DFT results

orthorhombic Sb2Te2Se (Immm, no. 71) by MACE-MPA-0 (machine-learned potential) => lowest optical phonon at the zone centre (negative if imaginary) -69.61 cm⁻¹